DFT results

[r²SCAN] AuAl2 [Fm-3m], Re on Al's site, rich limits set by the pure elements or spontaneous vacancies, ignoring other compounds (remark: not checked against measurements): dissolution energy of Re from bulk Re (Au-rich) = 2.64 eV, dissolution energy of Re from bulk Re (Al-rich) = 3.37 eV
[rev-vdW-DF2//r²SCAN+rVV10] F-terminated m-ZrO2(-111) (18.0 F nm⁻²), ligand transfer F* + AlCl(CH3)2 → Cl* + AlF(CH3)2, which hands Cl to a top Zr atom (originally bonded to 5 F and 3 O; already with 1 Cl in place of as many F), lateral cell area of 1.33 nm² (remark: not checked against measurements; the ligand ends on another atom; the starting surface has a lower form; the surface is metastable, as it has a lower form): energy change of reaction, separated reactants to products after desorption = 0.05 eV, desorption energy (E_des) of the gas-phase product = 0.73 eV